Simulation summary

When bertrandite Be4Si2O7(OH)2 is calculated with r2SCAN, the conduction-band effective mass along c is 0.52 mₑ, the electron effective mass along a is 0.54 mₑ and the electron m* (∥ b) is 0.54 mₑ.
We ran r2SCAN on orthorhombic barium orthosilicate (Pnma) and found that its electron m* (∥ b) is 0.66 mₑ, its electron effective mass along a is 0.74 mₑ and its conduction-band effective mass along c is 0.84 mₑ.
When Rb3K2PuO6 (C2/m) is calculated with r2SCAN, the electron effective mass at 4° from [10−1] is 23 mₑ, the electron effective mass at 3° from [101] is 28 mₑ and the electron m* (∥ b) is 50 mₑ.
We ran r2SCAN+U on tetragonal Mn3O2F4 (P42/mnm) and found that its electron eff. mass (ab plane) is 6.4 mₑ and its conduction-band effective mass along c is 6.2 mₑ.
When triclinic VBrCl2 (P-1) is calculated with r2SCAN+U+rVV10, the electron effective mass at 16° from [011] is 40 mₑ.
We ran r2SCAN on monoclinic barium zinc orthosilicate (Cm) and found that its electron effective mass at 10° from [10−1] is 0.42 mₑ, its electron effective mass at 26° from [101] is 0.45 mₑ and its electron m* (∥ b) is 0.47 mₑ.
When monoclinic rubidium chromium sulfide RbCr3S5 (C2/m) is calculated with r2SCAN, the electron effective mass me* at 5° from a is 2.4 mₑ, the electron m* (∥ b) is 2.4 mₑ and the me* at 5° from the ab-plane normal is 6.6 mₑ.
When Fe2(SeO4)3 (P21/c) is calculated with r2SCAN+U, the electron effective mass along a is 8.8 mₑ, the effective mass of electrons along the ab-plane normal is 32 mₑ and the electron m* (∥ b) is 35 mₑ.
When orthorhombic CaFeOSe (Pnma) is calculated with r2SCAN, the electron effective mass along a is 2.5 mₑ, the electron m* (∥ b) is 3.7 mₑ and the conduction-band effective mass along c is 7.9 mₑ.
We ran r2SCAN+U on rhombohedral lithium cobalt tin oxide Li2CoSn3O8 (R-3m) and found that its electron eff. mass (ab plane) is 0.36 mₑ and its conduction-band effective mass along c is 0.45 mₑ.
We ran r2SCAN+rVV10 on monoclinic sodium actinium neptunium telluride Na3Ac2NpTe6 (C2/m) and found that its electron effective mass at 27° from [101] is 0.43 mₑ, its electron m* (∥ b) is 0.49 mₑ and its electron effective mass at 14° from [10−1] is 0.56 mₑ.
We ran r2SCAN+rVV10 on monoclinic rubidium sodium silver antimonide Rb3NaAg2Sb2 (Pm) and found that its electron m* (∥ b) is 0.18 mₑ, its electron effective mass at 9° from [10−1] is 0.60 mₑ and its electron effective mass at 14° from [101] is 0.88 mₑ.
When CdZnO2 (Cm) is calculated with r2SCAN, the me* at 5° from the ab-plane normal is 0.11 mₑ, the electron effective mass me* at 5° from a is 0.13 mₑ and the electron m* (∥ b) is 0.14 mₑ.
We ran r2SCAN on MgMoO4·H2O (P-1) and found that its electron effective mass at 41° from the c axis is 3.6 mₑ, its electron effective mass at 28° from the normal to the bc plane is 5.7 mₑ and its me* at 45° from the ab-plane normal is 18 mₑ.
When rhombohedral thallium arsenic selenide (R3m) is calculated with r2SCAN+rVV10, the electron eff. mass (ab plane) is 0.34 mₑ and the conduction-band effective mass along c is 0.31 mₑ.
When triclinic C36H36Fe2O2S2Sn (P1) is calculated with r2SCAN+rVV10, the electron effective mass at 13° from the b axis is 7.1 mₑ and the electron effective mass me* at 16° from a is 20 mₑ.